DFT results

Crystal, Symmetry, Theory, Result
MoFeAs2, Pmc21, r2SCAN, "per-atom electron population of the occupied As(4p) states 3.5; arsenic 4p band centre (filled states only, Fermi level at zero) -4.41 eV"
Ni5 Zn4, "I4/mmm, No. 139", r2SCAN, "per-atom electron population of the occupied Ni(3d) states 9.0; nickel 3d band centre (filled states only, Fermi level at zero) -1.65 eV; per-atom electron population of the occupied Zn(3d) states 10; zinc 3d band centre (filled states only, Fermi level at zero) -7.46 eV"
C6H6I2N2O, P-1, r2SCAN+rVV10, per-atom electron population of the occupied N(2p) states 3.8; barycentre of the filled part of the N 2p band referenced to the valence band edge Ev -5.44 eV; per-atom electron population of the occupied I(5p) states 5.0; barycentre of the filled part of the I 5p band referenced to the valence band edge Ev -1.30 eV
Ge1 Na1 O5 Te1, "C2/c, No. 15", r2SCAN, "per-atom electron population of the occupied Te(5p) states 1.4; tellurium 5p band centre (filled states only, Fermi level at zero) -7.65 eV; per-atom electron population of the occupied O(2p) states 4.9; oxygen 2p band centre (filled states only, Fermi level at zero) -4.60 eV"
In5Ga3, Cmmm, r2SCAN, "per-atom electron population of the occupied In(5s) states 1.3; indium 5s band centre (filled states only, Fermi level at zero) -4.49 eV; per-atom electron population of the occupied In(5p) states 1.7; indium 5p band centre (filled states only, Fermi level at zero) -3.69 eV; per-atom electron population of the occupied Ga(4s) states 1.3; gallium 4s band centre (filled states only, Fermi level at zero) -5.13 eV"
Cu2 Sn1 Zr2, "Cmmm, No. 65", r2SCAN, "per-atom electron population of the occupied Zr(4d) states 3.2; zirconium 4d band centre (filled states only, Fermi level at zero) -2.04 eV; per-atom electron population of the occupied Cu(3d) states 9.6; copper 3d band centre (filled states only, Fermi level at zero) -3.52 eV; per-atom electron population of the occupied Sn(5s) states 1.4; tin 5s band centre (filled states only, Fermi level at zero) -8.02 eV"
Be8 Pt1 Ti3, "R3m, No. 160", r2SCAN, "per-atom electron population of the occupied Ti(3d) states 2.8; titanium 3d band centre (filled states only, Fermi level at zero) -1.77 eV; per-atom electron population of the occupied Pt(5d) states 8.7; platinum 5d band centre (filled states only, Fermi level at zero) -4.81 eV"
F6 In1 Nb1, "Fm3̄m, No. 225", r2SCAN, per-atom electron population of the occupied F(2p) states 5.5; barycentre of the filled part of the F 2p band referenced to the valence band edge Ev -4.15 eV
C₁₆H₁₄INO, "P2₁, No. 4", r2SCAN+rVV10, per-atom electron population of the occupied N(2p) states 3.6; barycentre of the filled part of the N 2p band referenced to the valence band edge Ev -3.84 eV; per-atom electron population of the occupied I(5p) states 4.9; barycentre of the filled part of the I 5p band referenced to the valence band edge Ev -1.70 eV
Au1 N1 Ti2 Zr1, "P4/mmm, No. 123", r2SCAN, "per-atom electron population of the occupied N(2p) states 4.2; nitrogen 2p band centre (filled states only, Fermi level at zero) -5.26 eV"
Ba2 Pb1 S6 U1, "C2/m, No. 12", r2SCAN+rVV10, per-atom electron population of the occupied U(5f) states 2.8; barycentre of the filled part of the U 5f band referenced to the valence band edge Ev -1.52 eV; per-atom electron population of the occupied S(3p) states 4.7; barycentre of the filled part of the S 3p band referenced to the valence band edge Ev -2.04 eV
La2Rh5ZnB2, P4/mbm, r2SCAN, "per-atom electron population of the occupied Zn(3d) states 10; zinc 3d band centre (filled states only, Fermi level at zero) -6.83 eV; per-atom electron population of the occupied B(2p) states 2.3; boron 2p band centre (filled states only, Fermi level at zero) -3.96 eV"
Ag2 In5 La4, "P2/m, No. 10", r2SCAN, "per-atom electron population of the occupied La(5d) states 2.2; lanthanum 5d band centre (filled states only, Fermi level at zero) -1.85 eV; per-atom electron population of the occupied La(4f) states 0.1; lanthanum 4f band centre (filled states only, Fermi level at zero) -1.19 eV; per-atom electron population of the occupied Ag(4d) states 9.7; silver 4d band centre (filled states only, Fermi level at zero) -5.23 eV"
O8 Rb3 Tl1 V2, "P3̄m1, No. 164", r2SCAN, per-atom electron population of the occupied Rb(4p) states 6.0; barycentre of the filled part of the Rb 4p band referenced to the valence band edge Ev -8.53 eV; per-atom electron population of the occupied Tl(6s) states 0.7; barycentre of the filled part of the Tl 6s band referenced to the valence band edge Ev -5.57 eV; per-atom electron population of the occupied Tl(6p) states 0.7; barycentre of the filled part of the Tl 6p band referenced to the valence band edge Ev -3.30 eV
Cu1 Ga2 Ru1, "Cmme, No. 67", r2SCAN, "per-atom electron population of the occupied Ru(4d) states 7.5; ruthenium 4d band centre (filled states only, Fermi level at zero) -2.22 eV; per-atom electron population of the occupied Cu(3d) states 9.7; copper 3d band centre (filled states only, Fermi level at zero) -3.09 eV; per-atom electron population of the occupied Ga(4s) states 1.0; gallium 4s band centre (filled states only, Fermi level at zero) -7.05 eV"
Ca2SbO2Se2, C2/m, r2SCAN, "per-atom electron population of the occupied Se(4p) states 4.8; selenium 4p band centre (filled states only, Fermi level at zero) -3.01 eV"